DFT results

Compound  Symmetry  System  Theory  Remark  Result
ZrTe  P-6m2  -3% uniaxial strain along [1-100]  r2SCAN meta-GGA  -  average lateral strain 0.856 %
BiAs₇S₁₂  Pm  +1.6% biaxial strain in the (010) plane  HSE06+D3(BJ)  -  calculated bandgap energy 1.60 eV
FeCoPtNi  P2/m  -1% biaxial strain in the (100) plane  GGA-PBEsol  -  density of states N(E) averaged over approximately E_F ± 0.2 eV 0.891 states/eV per atom; mean carrier speed at the Fermi energy 3.284 10⁵ m/s; DOS spin polarization near E_F -54.48 %; highest spin magnetic moment among all atomic sites 2.841 Bohr magnetons; E(ε) − E(0) 3.778 meV atom⁻¹; average in-plane stress (tensile positive) -4.911 GPa
Hf3NbCN2  Imm2  -1% uniaxial strain along [001]  PET-OMAD-S (machine-learned potential)  -  E(ε) − E(0) 1.480 meV atom⁻¹; axial stress under uniaxial loading (tensile positive) -3.797 GPa
La₂Pd  Pnma  -  mBEEF  -  density of states N(E) averaged over approximately E_F ± 0.4 eV 0.999 states/eV per atom
MoSiC₂  P-4m2  at 5 GPa  TPSS  -  calculated bandgap energy 0.00 eV
Ag₆AsPSe₈  Pm  -  DFT-LDA  doubtful: it includes the strain energy of another functional's geometry  E_form 0.05 eV/atom
VSnO₄  Pmc2₁  -  r2SCAN-L  doubtful  m_h* (harmonic average over directions) 3.559 m_e